{"compound": "gas-phase reaction GeH4 + HCl → GeH3Cl + H2", "method": "ωB97M-V//ωB97X-D3(BJ)", "remark": "this method missed its lab check on activation energies", "activation enthalpy at 298 K (from separated reactants, singlet path) [kJ/mol]": 169.0}
{"compound": "gas-phase reaction Ge(dmap)2 + H2O → Ge(OH)(dmap) + Hdmap", "system": "dmap: 1-dimethylamino-2-propoxo", "method": "PBE0-D3(BJ)", "remark": "not checked against measurements; the barrier from the reactants' complex may be much higher", "activation enthalpy at 298 K (one step, from separated reactants) [kJ/mol]": 46.1, "activation entropy at 298 K and 1 bar (one step, from separated reactants) [J/(mol K)]": -149}
{"compound": "the gas-phase protolysis TiBr4 + HCl → TiBr3Cl + HBr", "method": "PW6B95-D3(BJ)//ωB97X-D3(BJ)", "remark": "the same calculation in ωB97M-V missed its lab check on activation energies", "activation enthalpy at 298 K (from separated reactants, singlet path) [kJ/mol]": 51.4}
{"compound": "the gas-phase ligand exchange SiH3N(CH3)2 + Zn(C2H5)2 → SiH2(CH2CH3)(N(CH3)2) + ZnH(C2H5)", "method": "r2SCAN-D4//ωB97X-D3(BJ)", "remark": "not checked against measurements", "activation enthalpy at 298 K (from separated reactants, singlet path) [kJ/mol]": 74.1}
{"compound": "gas-phase reaction Ni(acac)2 + H2 → NiH(acac) + Hacac", "system": "acac: acetylacetonato", "method": "ωB97M-V//PBE0-D3(BJ)", "remark": "not checked against measurements; the saddle lies below the separated products; spin-contaminated; a ground state's spin is unsure; the products need a change of spin; oxidative addition wasn't searched", "activation enthalpy at 298 K (one step, from separated reactants) [kJ/mol]": 131.1, "Gibbs energy of activation at 298 K and 1 bar (one step, from separated reactants) [kJ/mol]": 160, "Gibbs energy of activation at 500 K and 1 bar (one step, from separated reactants) [kJ/mol]": 181, "Gibbs energy of activation at 700 K and 1 bar (one step, from separated reactants) [kJ/mol]": 203}
{"compound": "gas-phase reaction AsH2(tBu) + HF → AsH2F + isobutane", "method": "PBE0-D3(BJ)", "remark": "not checked against measurements; the barrier from the reactants' complex may be much higher", "activation enthalpy at 298 K (one step, from separated reactants) [kJ/mol]": 216.5, "activation entropy at 298 K and 1 bar (one step, from separated reactants) [J/(mol K)]": -135}
{"compound": "gas-phase reaction La(tBu)3 → LaH(tBu)2 + Me2C=CH2", "method": "ωB97M-V//PBE0-D3(BJ)", "remark": "not checked against measurements; the saddle lies below the separated products", "activation enthalpy at 298 K (one step) [kJ/mol]": 48.5, "Gibbs energy of activation at 298 K and 1 bar (one step) [kJ/mol]": 52, "Gibbs energy of activation at 500 K and 1 bar (one step) [kJ/mol]": 53, "Gibbs energy of activation at 700 K and 1 bar (one step) [kJ/mol]": 55}
{"compound": "gas-phase reaction Co(acac)(CO)2 + H2 → CoH(CO)2 + Hacac", "system": "acac: acetylacetonato", "method": "ωB97M-V//PBE0-D3(BJ)", "remark": "not checked against measurements; the saddle lies below the separated products; a ground state's spin is unsure; oxidative addition wasn't searched", "activation enthalpy at 298 K (one step, from separated reactants) [kJ/mol]": 105.9, "Gibbs energy of activation at 298 K and 1 bar (one step, from separated reactants) [kJ/mol]": 138, "Gibbs energy of activation at 500 K and 1 bar (one step, from separated reactants) [kJ/mol]": 161, "Gibbs energy of activation at 700 K and 1 bar (one step, from separated reactants) [kJ/mol]": 186}
{"compound": "the gas-phase reaction SnF4 + NH3 → SnF3(NH2) + HF", "method": "r2SCAN-D4//PBE0-D3(BJ)", "remark": "not checked against measurements; the saddle lies below the separated products; the reactants first form a complex; the barrier from the reactants' complex may be much higher", "activation enthalpy at 298 K (one step, from separated reactants) [kJ/mol]": -15.3}
{"compound": "gas-phase reaction HfI4 + HCl → HfClI3 + HI", "method": "r2SCAN-D4//ωB97X-D3(BJ)", "remark": "the same calculation in ωB97M-V missed its lab check on activation energies", "activation enthalpy at 298 K (from separated reactants, singlet path) [kJ/mol]": 10.6}
{"compound": "gas-phase reaction SiMe3(NEt2) + NH3 → SiMe3(NH2) + HNEt2", "method": "PBE0-D3(BJ)", "remark": "not checked against measurements; the barrier from the reactants' complex may be much higher", "activation enthalpy at 298 K (one step, from separated reactants) [kJ/mol]": 130.4, "activation entropy at 298 K and 1 bar (one step, from separated reactants) [J/(mol K)]": -167}
{"compound": "SnCl4 + SiCl2 → Sn(SiCl3)Cl3 (insertion, gas phase)", "method": "ωB97M-V//ωB97X-D3(BJ)", "remark": "this method missed its lab check on activation energies", "activation enthalpy at 298 K (from separated reactants, singlet path) [kJ/mol]": 0.9}
{"compound": "the gas-phase reaction Mo(MeCp)(CO)2(NO) + H2 → MoH(CO)2(NO) + MeCpH", "method": "ωB97M(2)//PBE0-D3(BJ)", "remark": "not checked against measurements; the saddle lies below the separated products; oxidative addition wasn't searched", "activation enthalpy at 298 K (one step, from separated reactants) [kJ/mol]": 247.0}
{"compound": "gas-phase reaction SiH3CH3 → CH4 + SiH2", "method": "optB88-vdW//PBE0-D3(BJ)", "remark": "the same calculation in ωB97M-V missed its lab check on main-group barriers", "activation enthalpy at 298 K (one step) [kJ/mol]": 271.4}
{"compound": "gas-phase reaction Sb(NMe2)3 → SbH(NMe2)2 + MeN=CH2", "method": "ωB97M-V//PBE0-D3(BJ) in PySCF", "remark": "not checked against measurements", "activation enthalpy at 298 K (one step) [kJ/mol]": 252.0}
{"compound": "the gas-phase ligand exchange RhCl(PF3)2 + Zn(C2H5)2 → Rh(C2H5)(PF3)2 + Zn(C2H5)Cl", "method": "PBE0-D3(BJ)//ωB97X-D3(BJ)", "remark": "not checked against measurements", "activation enthalpy at 298 K (from separated reactants, singlet path) [kJ/mol]": -70.8}
{"compound": "the gas-phase reaction GaEt3 + H2S → GaEt2(SH) + C2H6", "method": "CCSD(T)//PBE0-D3(BJ)", "remark": "not checked against measurements; the barrier from the reactants' complex may be much higher", "activation enthalpy at 298 K (one step, from separated reactants) [kJ/mol]": 41.6}
{"compound": "gas-phase reaction Si(NMe2)3(NiPr2) → Si(NHiPr)(NMe2)3 + propene", "method": "PBE0-D3(BJ)", "remark": "not checked against measurements", "activation enthalpy at 298 K (one step) [kJ/mol]": 285.7, "activation entropy at 298 K and 1 bar (one step) [J/(mol K)]": -6}
{"compound": "gas-phase reaction SiF3(OiPr) → SiHF3 + Me2CO", "method": "r2SCAN-D4//PBE0-D3(BJ)", "remark": "not checked against measurements", "activation enthalpy at 298 K (one step) [kJ/mol]": 266.2}
{"compound": "gas-phase reaction WCl5 + Si(CH3)(OSiH3)3 → W(CH3)Cl4 + SiCl(OSiH3)3", "system": "second reactant: a molecular model of a methyl; surface modeled: a low-k organosilicate", "method": "PBE0-D3(BJ)//ωB97X-D3(BJ)", "remark": "not checked against measurements; strong spin-orbit coupling is left out", "activation enthalpy at 298 K (from separated reactants, doublet path) [kJ/mol]": 138.5}
{"compound": "the gas-phase protolysis Cu(iPr-amd) + CH3OH → Cu(CH3O) + HiPr-amd", "system": "HiPr-amd: N,N'-diisopropylacetamidine, iPr-amd: N,N'-diisopropylacetamidinate", "method": "PW6B95-D3(BJ)//ωB97X-D3(BJ)", "remark": "the same calculation in ωB97M-V missed its lab check on activation energies; the saddle lies below the separated products", "activation enthalpy at 298 K (from separated reactants, singlet path) [kJ/mol]": -86.9}
{"compound": "the gas-phase reaction Ru(dmbd)(CO)2 + Si(NH2)(OSiH3)3 → RuH(NHSi(OSiH3)3)(dmbd)(CO)2", "system": "second reactant: a molecular model of an amino group on oxide; surface modeled: silicon oxynitride; dmbd: 2,3-dimethylbutadiene", "method": "ωB97M-V//ωB97X-D3(BJ)", "remark": "not checked against measurements", "activation enthalpy at 298 K (from separated reactants, singlet path) [kJ/mol]": 49.0}
{"compound": "gas-phase reaction In(iPr-amd) + H2O → In(OH) + HiPr-amd", "system": "iPr-amd: N,N'-diisopropylacetamidinato", "method": "PBE0-D3(BJ)", "remark": "not checked against measurements; the saddle lies below the separated products; the reactants first form a complex; the barrier from the reactants' complex may be much higher", "activation enthalpy at 298 K (one step, from separated reactants) [kJ/mol]": -27.3, "activation entropy at 298 K and 1 bar (one step, from separated reactants) [J/(mol K)]": -170}
{"compound": "the gas-phase reaction SeH(vinyl) → SeH2 + C2H2", "method": "CCSD(T)//PBE0-D3(BJ)", "remark": "not checked against measurements", "activation enthalpy at 298 K (one step) [kJ/mol]": 328.5}
{"compound": "gas-phase protolysis CoCp(CO)2 + HI → CoI(CO)2 + CpH", "method": "ωB97M-V//ωB97X-D3(BJ)", "remark": "this method missed its lab check on activation energies", "activation enthalpy at 298 K (from separated reactants, singlet path) [kJ/mol]": 88.7}
{"compound": "the gas-phase abstraction Ru(cymene)(chd) + OH → Ru(cyclo[C(CH(CH3)2)CHCHC(CH2)CHCH])(chd) + H2O", "system": "chd: 1,3-cyclohexadiene, cymene: p-cymene", "method": "PBE0-D3(BJ)//ωB97X-D3(BJ)", "remark": "the same calculation in ωB97M-V missed its lab check on activation energies", "activation enthalpy at 298 K (from separated reactants, doublet path) [kJ/mol]": -63.6}
{"compound": "the gas-phase reaction TiCl4 + H2S → TiCl3(SH) + HCl", "method": "PBE0-D3(BJ)", "remark": "not checked against measurements; the barrier from the reactants' complex may be much higher", "activation enthalpy at 298 K (one step, from separated reactants) [kJ/mol]": 71.3, "activation entropy at 298 K and 1 bar (one step, from separated reactants) [J/(mol K)]": -133}
{"compound": "gas-phase reaction Al(iPr)3 + HF → Al(iPr)2F + C3H8", "method": "ωB97M(2)//PBE0-D3(BJ)", "remark": "not checked against measurements; the reactants first form a complex; the barrier from the reactants' complex may be much higher", "activation enthalpy at 298 K (one step, from separated reactants) [kJ/mol]": -23.9}
{"compound": "gas-phase oxygen atom transfer reaction Ru(C6H6) + N2O → RuO(C6H6) + N2", "method": "PBE0-D3(BJ)//ωB97X-D3(BJ) (ωB97X-V for some structures)", "remark": "the same calculation in ωB97M-V missed its lab check on activation energies", "activation enthalpy at 298 K (from separated reactants, singlet path) [kJ/mol]": -12.8}
{"compound": "gas-phase reaction HfCpCl3 + Si(OH)(OSiH3)3 → Hf(OSi(OSiH3)3)CpCl2 + HCl", "system": "second reactant: a molecular model of a lone silanol; surface modeled: silica", "method": "ωB97M-V//ωB97X-D3(BJ)", "remark": "not checked against measurements; the saddle lies below the separated products", "activation enthalpy at 298 K (from separated reactants, singlet path) [kJ/mol]": -12.6}
{"compound": "metathesis reaction SiF4 + BH3 → SiHF3 + BH2F in the gas phase", "method": "PBE0-D3(BJ)//ωB97X-D3(BJ)", "remark": "not checked against measurements", "activation enthalpy at 298 K (from separated reactants, singlet path) [kJ/mol]": 46.2}
{"compound": "gas-phase reaction Nb(N(CH3)2)5 → Nb(CH3NCH2)(N(CH3)2)3 + HN(CH3)2", "method": "ωB97M-V//PBE0-D3(BJ)", "remark": "this method missed its lab check on main-group barriers", "activation enthalpy at 298 K (one step) [kJ/mol]": 131.3}